DFT results

When Ca8IrPd2 in C2/m is calculated with DFT-r2SCAN, the average volume per atom is 28 Å³ per atom.

When Mg₃MoH₆ in No. 148 is calculated with DFT-r2SCAN, the average volume per atom is 9 Å³ per atom.

When Sc₂NiGa in No. 225 is calculated with DFT-r2SCAN, the average volume per atom is 17 Å³ per atom.

We ran DFT-r2SCAN on Bi2PuO4Cl in P4/mmm and found that its average volume per atom is 17 Å³ per atom.